First-principles data

Compound & Theory & Remark & 0 K thermochemical limit for the reaction [eV] \\
\hline
gas-phase dissociative ionization e⁻ + ZrCl3(OPh) → ZrCl3 + OPh⁺ + 2 e⁻ & B2GP-PLYP-D3(BJ)//ωB97X-D3(BJ) & not checked against measurements & 12.92 \\
dissociative ionization of gas-phase SBr2 by electron impact to give SBr⁺ + Br + 2e⁻ & r²SCAN-D4//ωB97X-D3(BJ) & not checked against measurements & 11.33 \\
Cu⁺ + N2 + 2e⁻ product channel in the electron ionization of gas-phase Cu(N2) & CCSD(T)//ωB97X-D3(BJ) & not checked against measurements & 7.75 \\
gas-phase dissociative ionization e⁻ + ZnCl(OMe) → ZnCl⁺ + OCH3 + 2 e⁻ & ωB97M-V//ωB97X-D3(BJ) & not checked against measurements & 12.30 \\
SiH3⁺ + ZnH + 2e⁻ fragmentation channel of gas-phase ZnH(SiH3) under electron impact & B2GP-PLYP-D3(BJ)//ωB97X-D3(BJ) & not checked against measurements & 10.91 \\
electron-impact cracking of WCl5(NH2) gas to WCl5⁺ + NH2 + 2e⁻ & ωB97M-V//ωB97X-D3(BJ) & not checked against measurements & 10.92 \\
gas-phase ion-pair formation e⁻ + GaMe3(SMe2) → GaMe3⁻ + Me2S⁺ + e⁻ & r²SCAN-D4//ωB97X-D3(BJ) & not checked against measurements & 9.02 \\
the gas-phase dissociative electron attachment e⁻ + MoF5(SH) → MoF5 + SH⁻ & PBE0-D3(BJ)//ωB97X-D3(BJ) & not checked against measurements & -0.93 \\
the gas-phase ion-pair formation e⁻ + Sn(OMe)2 → Sn(OMe)⁺ + OCH3⁻ + e⁻ & B2GP-PLYP-D3(BJ)//ωB97X-D3(BJ) & not checked against measurements & 8.41 \\
process ZrCl4(OH2)(g) + e⁻ → ZrCl3(OH2)(g) + Cl⁺(g) + 2e⁻ & ωB97M-V//ωB97X-D3(BJ) & not checked against measurements & 17.70 \\
gas-phase dissociative electron attachment e⁻ + TiF2(NMe2)2 → TiF2(NMe2) + NMe2⁻ & r²SCAN-D4//ωB97X-D3(BJ) & not checked against measurements & 2.78 \\
reaction MoHF(g) + e⁻ → MoF⁺(g) + H⁻(g) + e⁻ & PBE0-D3(BJ)//ωB97X-D3(BJ) & not checked against measurements & 9.94 \\
gas-phase ion-pair formation e⁻ + Ta(NtBu)(NMe2)2 → Ta(NMe2)2⁺ + NtBu⁻ + e⁻ & B2GP-PLYP-D3(BJ)//ωB97X-D3(BJ) & not checked against measurements; a ground state's spin is unsure & 11.63 \\
gas-phase dissociative electron attachment e⁻ + Mo(EtCp)H2 → Mo(EtCp)H + H⁻ & ωB97M-V//ωB97X-D3(BJ) & not checked against measurements; a ground state's spin is unsure & 2.09 \\
gas-phase dissociative electron attachment e⁻ + Ge(OH)(OiPr) → Ge(OH)⁻ + OiPr & B2GP-PLYP-D3(BJ)//ωB97X-D3(BJ) & not checked against measurements & 3.59 \\
the gas-phase ion-pair formation e⁻ + PtBr(CO) → Pt(CO)⁺ + Br⁻ + e⁻ & CCSD(T)//ωB97X-D3(BJ) & not checked against measurements & 8.52 \\